Au3BaMg2(30-31) slab (P6/mmm) | r2SCAN meta-GGA | E_vac − EF 3.02 eV